| compound | symmetry | case | method | net magnetic moment μ [Bohr magnetons per atom] |
|---|---|---|---|---|
| VNCl | Cmmm | - | LDA | 0.15 |
| Cu2TaCo3 | Cm | - | WC | 0.39 |
| S4VW | R3m | - | PBE+D3(BJ) | 0.11 |
| CoRh | P-6m2 | +2% biaxial strain in the (0001) plane, other dimensions held | LDA | 1.00 |
| EuH2 | Pnma | - | SCAN | 2.33 |
| Ni2Pt | Immm | -2% uniaxial strain along [100] | PBEsol | 0.56 |
| ReSe4V | P-6m2 | - | PBE+D3(BJ) | 0.14 |
| TaVO4 | Cmmm | on the lattice of TaNbO4 | PBEsol | 0.31 |
| CuIn2O6Sn | P-6m2 | at 20 GPa | AM05 | 0.09 |
| AlCoCu | F-43m | - | r²SCAN | 0.49 |
| murashkoite (FeP) | - | +4.5% biaxial strain in the (001) plane | PBE | 0.00 |
| CoCuPt2 | Pmmm | - | LDA | 0.65 |